Compound & Case & Theory & Remark & Removal energy (at the easiest site found, with any ligands taken from the surface) [eV] \\
\hline
H-terminated Ge(110) (one H per top Ge atom) with 6.6 H per nm² replaced by Br & removal of one surface atom as GeBr4(g), surface unit cell of 1.36 nm² & rev-vdW-DF2//r2SCAN+rVV10 & not checked against measurements; an upper bound & 2.23 \\